1. zircon-type ZrSiO4, defect pair of an oxygen vacancy defect and lanthanum substituting for zirconium (Vac_O–La_Zr), most stable configuration of each charge state: HSE06 (remark: not checked against measurements) relaxation volume (charge -2, Fermi level at the valence band top) 15.0 Å³, relaxation volume (charge -2, Fermi level at the conduction band bottom) 6.2 Å³
2. gaseous GeFI2, name: fluorodiiodogermyl radical: binary-encounter-Bethe (BEB) theory on G0W0 levels//ωB97X-D3(BJ) (remark: not checked against measurements) total electron-impact ionization cross section at 70 eV 14.7 Å², total electron-impact ionization cross section at 100 eV 13.7 Å², total electron-impact ionization cross section at 200 eV 10.3 Å², total electron-impact ionization cross section at 500 eV 5.82 Å², total electron-impact ionization cross section at 1000 eV 3.47 Å²
3. tungsten disulfide, sulfur recoil atom, 2H stacking, PKA with 3 bonded W, 150-atom cell, 0 K, lattice from r2SCAN+rVV10, launched along [-1 0.24 0.76 0.03] (38° from a bonded neighbour), path 0.9 Å from the S atom 3.0 Å in front, one trajectory with 20.6 eV recoil energy: r2SCAN molecular dynamics distance of the struck atom from its site (at 443.43 fs) 4.48 Å
4. the reaction AlH(CH3)2* → AlH(CH3)* + CH3* on Al/Ni-terminated NiAl(110) precovered with 2.4 acac per nm², 1.64 nm² cell, acac: acetylacetonate: rev-vdW-DF2 Al-C distance in the transition state (breaking bond) 2.72 Å, magnitude of the transition state's imaginary frequency (rigid slab) 111 cm-1, net Bader charge on the adsorbate in the transition state -0.05 e, zero-point correction to the forward barrier -0.01 eV
5. amorphous HfO2 with 6.7 OH per nm², then modified (OH replaced by Cl: 1.7 per nm²), recoil ejection of Hf from the surface, kick along the outward normal to the Hf atom, which has 6 Hf-O and 1 Hf-Cl bonds to the surface and lies 3.57 Å below the highest atom, 1.19 nm² cell at 0 K, one trajectory after a recoil of 12.68 eV, the departing fragment being the kicked atoms with any ligands that hung on them, less any that have broken away: r2SCAN molecular dynamics (remark: may be off, as the trajectory didn't conserve energy well; a learned potential made the glass) force pulling the departing fragment back (at 14.8 fs) 7.87 eV/Å, force pulling the departing fragment back (at 31.3 fs) 7.70 eV/Å, force pulling the departing fragment back (at 53.8 fs) 5.09 eV/Å, force pulling the departing fragment back (at 89.8 fs) 2.22 eV/Å, force pulling the departing fragment back (at 151.3 fs) -0.02 eV/Å, force pulling the departing fragment back (at 238.3 fs) -1.87 eV/Å
6. α-cristobalite SiO2(101) with a single-silanol density of 4.9 nm⁻², band of the O-H stretch of hydrogen-bonded OH bonded to Si (one mode per cell) at the reacting site after the step O-HfCl(OH)2* + H2O → O-Hf(OH)3* + HCl (earlier: HfCl4 binds at O-H and loses Cl as HCl, then H2O replaces the grafted group's Cl with OH, releasing HCl (twice)), 1.6 nm² per periodic cell: r2SCAN+rVV10 (remark: such values missed their lab check in r2SCAN+rVV10; the product may have lower forms) harmonic wavenumber 3333 cm-1, harmonic wavenumber with D in place of H 2433 cm-1
7. a-InZnO (In:Zn = 1:1), O atom (bonded to 1 In and 2 Zn at 1.93 to 2.07 Å), undefected host, quenched structure no. 7: LAK on r2SCAN geometries (remark: such values missed their lab check; a learned potential made the glass) quadrupole coupling C_Q of ¹⁷O 4.90 MHz
8. adsorbate-free InN(11-20), reaction AlCH3(g) → AlCH3* (adsorption of a growth species), in-plane supercell area 1.40 nm²: RPBE//r2SCAN+rVV10 (remark: not checked against measurements) adsorption energy (negative if bound) -2.52 eV